Computed values

At the DD-PBE0 on HSE06 geometries level, a substitutional molybdenum impurity at the hafnium site in monoclinic HfO2 [P21/c] (charge -3, spin 1/2, about C1 symmetry, nucleus: Hf with 7 O at 1.99 to 2.29 Å, 3.89 Å from the atom with the most spin) (remark: hardly checked against measurements for such a metal; this charge is never the stable one; the isotropic part lacks core polarization) shows a ¹⁷⁷Hf Fermi contact hyperfine interaction of 6.51 MHz and an axial part (A∥ − A_iso)/2 of the ¹⁷⁷Hf hyperfine tensor of 0.28 MHz.

At the PBEsol on HSE06 geometries level, Al on Zr's site in HfZrO4 [Pc] (polar orthorhombic phase, Hf and Zr in alternate (001) planes, charge 0, spin 1/2, about C1 symmetry, nucleus: Hf with 7 O at 2.01 to 2.35 Å, 2.35 Å from the atom with the most spin) (remark: a lower, rearranged state exists; the isotropic part lacks core polarization) shows a ¹⁷⁷Hf Fermi contact hyperfine interaction of -7.87 MHz and an axial part (A∥ − A_iso)/2 of the ¹⁷⁷Hf hyperfine tensor of -0.21 MHz.

At the HSE level, a vacant oxygen site complexed with a vacant silicon site in zircon-type HfO4Si (charge -3, spin 1/2, about Cs symmetry, nucleus: Hf with 7 O at 2.12 to 2.27 Å, with the most spin) (remark: hardly checked against measurements for such a metal; the orbital term is left out, and may be large; the isotropic part lacks core polarization) shows a ¹⁷⁷Hf Fermi contact hyperfine interaction of 284 MHz and an axial part (A∥ − A_iso)/2 of the ¹⁷⁷Hf hyperfine tensor of 17.3 MHz.